| Crystal | System | Method | Remark | Molecular adsorption energy (negative if bound) [eV] |
|---|---|---|---|---|
| amorphous SiO2 with 4.1 OH per square nanometre, following O-H* + MoO2Br2 → O-MoO2Br* + HBr | H2 adsorbed, 1.45 nm² supercell | HSE06-D3(BJ)//r2SCAN+rVV10 | not checked against measurements; one patch of a glass that a learned potential made; the slab has a lower form | -0.17 |